{"compound": "(100) surface of β-ZrF4 with one ZrF4 unit added", "system": "ligand transfer F* + AlCl(CH3)2 → Cl* + AlF(CH3)2, which hands Cl to the added Zr atom (originally bonded to 6 F; already with 2 Cl in place of as many F), A = 1.54 nm² per surface cell", "method": "r2SCAN+rVV10", "remark": "not checked against measurements", "adsorption energy before reaction (negative if bound) [eV]": -1.75, "reaction energy (from the separated reactants to the separated products) [eV]": 0.19, "reaction energy (from the separated reactants to the adsorbed products, before desorption) [eV]": -0.95, "desorption energy of the gaseous product [eV]": 1.14, "reaction energy (from the separated reactants to the separated products, in the surface's lowest form found) [eV]": 0.07}
{"compound": "β-Si3N4(0001) with 6.0 Cl and 6.0 NH per nm²", "system": "etch step (*N)2(*NH)SiCl + Cl2(g) → (*N)(*NH)SiCl2 + *NCl (Cl2 breaking the Si-N back bond (to *N)), 1.50 nm² cell", "method": "RPBE//r2SCAN+rVV10", "remark": "not checked against measurements", "adsorption energy before reaction (negative if bound) [eV]": 0.14, "reaction energy (from the separated reactants to the product) [eV]": 3.98}
{"compound": "hydroxylated alpha-Al2O3 (0001) surface with 15.3 bridging OH groups per square nanometre", "system": "reaction O-AlEt2* + O3 → O-AlEt(CH2CH2-OOOH)* (oxidant's insertion; following O-H* + AlEt3 → O-AlEt2* + C2H6; the grafted Al is bonded to one O and one OH of the surface), lateral cell area of 1.37 nm²", "method": "r2SCAN+rVV10", "remark": "not checked against measurements; its electronic state is in doubt", "adsorption energy before reaction (negative if bound) [eV]": -0.58}
{"compound": "α-cristobalite SiO2(101) with 4.9 single silanols per nm²", "system": "reaction O-Si(OMe)3* + H2O → O-Si(OH)(OMe)2* + MeOH (co-reactant's ligand exchange; following O-H* + Si(OMe)4 → O-Si(OMe)3* + MeOH; the grafted Si is bonded to one O of the surface), 1.63 nm² cell", "method": "r2SCAN+rVV10", "remark": "not checked against measurements", "adsorption energy before reaction (negative if bound) [eV]": -0.76, "reaction energy (from the separated reactants to the separated products) [eV]": 0.17, "reaction energy (from the separated reactants to the separated products, at the best site found) [eV]": 0.00, "reaction energy (from the separated reactants to the adsorbed products, before desorption) [eV]": -0.52, "desorption energy of the gaseous product [eV]": 0.69}
{"compound": "NH2/H-terminated Si(100)-(2×1) (one of each per dimer, all NH2 on the same side of the dimer row)", "system": "reaction N-H* + Sn(NMe2)4 → N-Sn(NMe2)3* + HNMe2 (first ligand exchange), lateral cell size 1.18 nm²", "method": "rev-vdW-DF2//r2SCAN+rVV10", "remark": "not checked against measurements", "adsorption energy before reaction (negative if bound) [eV]": -0.82, "reaction energy (from the separated reactants to the separated products) [eV]": -0.54, "reaction energy (from the separated reactants to the separated products, at the best site found) [eV]": -0.70, "reaction energy (from the separated reactants to the adsorbed products, before desorption) [eV]": -0.77, "desorption energy of the gaseous product [eV]": 0.23}
{"compound": "hexagonal La2O3, clean (0001) surface", "system": "etch step CH3F(g) → CH3 (on 1 O) + F (on 3 La), with the surface's La-O formed (CH3F breaking its C-F bond), 1.20 nm² slab model", "method": "HSE06-D3(BJ)//r2SCAN+rVV10", "remark": "not checked against measurements", "adsorption energy before reaction (negative if bound) [eV]": -0.40, "reaction energy (from the separated reactants to the product) [eV]": -1.59}
{"compound": "Ge(100)-(2×1), with one SH and one H on each dimer, and every SH on the same side of the row", "system": "etch step (*Ge)2(*GeH)Ge(SH) + HBr(g) → (*Ge)2(*GeH)GeBr + H2S(g) (HBr replacing SH), at the Ge that starts bonded to S at 2.27, Ge at 2.45, Ge at 2.46 and Ge at 2.51 Å, whose 2.27 Å bond breaks, 1.28 nm² cell", "method": "r2SCAN+rVV10", "remark": "not checked against measurements", "adsorption energy before reaction (negative if bound) [eV]": -0.40, "reaction energy (from the separated reactants to the separated products) [eV]": -0.38, "reaction energy (from the separated reactants to the adsorbed products, before desorption) [eV]": -0.58, "desorption energy of the gaseous product [eV]": 0.20}
{"compound": "clean InP(110)", "system": "reaction Si2H6(g) → SiH3* + SiH3* (dissociative adsorption; SiH3 goes to the In atom and SiH3 to the P atom) at two top atoms that face each other across a trough (bare In and bare P), 1.47 nm² cell", "method": "rev-vdW-DF2//r2SCAN+rVV10", "remark": "not checked against measurements", "adsorption energy before reaction (negative if bound) [eV]": -0.58, "reaction energy (from the separated reactants to the product) [eV]": -0.58}
{"compound": "fluorinated m-ZrO2(-111) with 18.0 F/nm²", "system": "ligand transfer F* + TiCl4 → Cl* + TiFCl3, which hands Cl to a top Zr atom (originally bonded to 5 F and 3 O; already with 1 Cl in place of as many F), A = 1.33 nm² per surface cell", "method": "rev-vdW-DF2//r2SCAN+rVV10", "remark": "not checked against measurements; the starting surface has a lower form; the surface is metastable, as it has a lower form", "adsorption energy before reaction (negative if bound) [eV]": -0.38, "reaction energy (from the separated reactants to the adsorbed products, before desorption) [eV]": 0.03}
{"compound": "NH-terminated TiN(111) with NH at every N site of the next layer", "system": "reaction N-H* + WF6 → N-WF5* + HF (first ligand exchange), lateral cell area of 0.93 nm²", "method": "RPBE//r2SCAN+rVV10", "remark": "not checked against measurements", "adsorption energy before reaction (negative if bound) [eV]": -0.53, "reaction energy (from the separated reactants to the separated products) [eV]": 1.64, "reaction energy (from the separated reactants to the separated products, at the best site found) [eV]": 0.19}
{"compound": "4H-SiC(000-1), with one H on each top C atom", "system": "etch step (*Si)3CH + OH(g) → (*Si)3C• + H2O(g) (OH• taking H), 0.98 nm² cell", "method": "r2SCAN+rVV10", "remark": "not checked against measurements; on the hexagonally stacked one of this polytype's two terraces; the gas has taken charge in one state, which semilocal DFT tends to put too low", "adsorption energy before reaction (negative if bound) [eV]": -0.39}
{"compound": "otherwise clean InN(11-20) surface", "system": "reaction H2O(g) + H* → OH* + H2(g) (exchange with a surface group; the molecule's H atom bonds to the surface group's H atom, and the rest of the molecule stays on the surface) at a surface In atom, lateral cell area of 1.40 nm²", "method": "ωB97M-V//r2SCAN+rVV10", "remark": "not checked against measurements", "adsorption energy before reaction (negative if bound) [eV]": -1.51, "reaction energy (from the separated reactants to the separated products) [eV]": 0.24, "reaction energy (from the separated reactants to the adsorbed products, before desorption) [eV]": 0.07, "desorption energy of the gaseous product [eV]": 0.17}
{"compound": "GaN(10-10) with each surface Ga terminated by one F and each surface N by one H", "system": "etch step *Ga + *NH2 + HF(g) → *Ga-F + NH3(g) (HF turning NH2 into NH3; once the site has reacted with 1 HF), 0.99 nm² slab model", "method": "RPBE//r2SCAN+rVV10", "remark": "not checked against measurements", "adsorption energy before reaction (negative if bound) [eV]": -0.23, "reaction energy (from the separated reactants to the separated products) [eV]": -0.33, "reaction energy (from the separated reactants to the separated products, at the best site found) [eV]": -0.73, "reaction energy (from the separated reactants to the adsorbed products, before desorption) [eV]": -0.07}
{"compound": "Ag(111) surface, no adsorbates or surface termination groups", "system": "reaction NH3 → NH2* + H* (dissociative adsorption), lateral cell area of 1.15 nm²", "method": "rev-vdW-DF2//r2SCAN+rVV10", "remark": "not checked against measurements", "adsorption energy before reaction (negative if bound) [eV]": -0.49, "reaction energy (from the separated reactants to the product) [eV]": 0.99, "reaction energy (from the separated reactants to the product, at the best site found) [eV]": 0.86}
{"compound": "H-covered Ge(001)-2×1", "system": "reaction AsH3(g) + H* → AsH2* + H2(g) (exchange with a surface group; the two bonds swap partners) at a surface Sn atom next to Ge, 2.56 nm² cell", "method": "RPBE//r2SCAN+rVV10", "remark": "not checked against measurements", "adsorption energy before reaction (negative if bound) [eV]": 0.18, "reaction energy (from the separated reactants to the separated products) [eV]": -0.51, "reaction energy (from the separated reactants to the adsorbed products, before desorption) [eV]": -0.38, "desorption energy of the gaseous product [eV]": -0.14}
{"compound": "bare WO3(001) slab of the monoclinic polymorph", "system": "reaction ZnEt2 → ZnEt* + Et* (dissociative adsorption), lateral cell area of 1.08 nm²", "method": "RPBE//r2SCAN+rVV10", "remark": "not checked against measurements; crowded by its periodic images", "adsorption energy before reaction (negative if bound) [eV]": 0.57}